DFT results

## Pt₃IrNb₁₂ (Pmmm)
DFT-r2SCAN results
N(E_F) including spin-orbit coupling: 0.99 per eV per atom
cohesive energy per atom with spin-orbit coupling (SOC): 6.61 eV atom⁻¹

## HfZn3 (Pm-3m)
DFT-r2SCAN results
N(E_F) including spin-orbit coupling: 0.56 per eV per atom
cohesive energy per atom with spin-orbit coupling (SOC): 2.82 eV atom⁻¹

## K2ScUS4 (P2/m)
DFT-r2SCAN results
N(E_F) including spin-orbit coupling: 0.15 per eV per atom

## Cu₄Pt₇ (P1)
DFT-r2SCAN results
N(E_F) including spin-orbit coupling: 0.90 per eV per atom
cohesive energy per atom with spin-orbit coupling (SOC): 4.80 eV atom⁻¹

## YbVAs₂O₈ (C2/m)
r²SCAN+U results
N(E_F) including spin-orbit coupling: 0.47 per eV per atom

## Sn₄Zn₃AgBa₂ (P4̄m2)
DFT-r2SCAN results
N(E_F) including spin-orbit coupling: 0.29 per eV per atom

## PtNiCo₆ (C2/m)
DFT-r2SCAN results
N(E_F) including spin-orbit coupling: 0.76 per eV per atom
cohesive energy per atom with spin-orbit coupling (SOC): 4.71 eV atom⁻¹

## LaRu4Bi12 (Im-3)
r²SCAN+rVV10 results
N(E_F) including spin-orbit coupling: 0.44 per eV per atom

## U₂PaTl₃Te₆ (C2/m)
r²SCAN+rVV10 results
N(E_F) including spin-orbit coupling: 0.36 per eV per atom

## GaZnAu₂Mg (P3m1)
DFT-r2SCAN results
N(E_F) including spin-orbit coupling: 0.22 per eV per atom

## Sn₂V₆C (P6̄2m)
DFT-r2SCAN results
N(E_F) including spin-orbit coupling: 0.44 per eV per atom

## Mn₂CuTl₂Se₆ (C2/m)
DFT-r2SCAN results
N(E_F) including spin-orbit coupling: 0.39 per eV per atom

## AlAuV₄C₂ (P6̄m2)
DFT-r2SCAN results
N(E_F) including spin-orbit coupling: 0.47 per eV per atom

## B2 AuZn (Pm-3m)
DFT-r2SCAN results
N(E_F) including spin-orbit coupling: 0.23 per eV per atom

## ScCaSb (P4/nmm)
r²SCAN+rVV10 results
N(E_F) including spin-orbit coupling: 0.24 per eV per atom

## In₃AuSc₄ (P4/mmm)
DFT-r2SCAN results
N(E_F) including spin-orbit coupling: 0.67 per eV per atom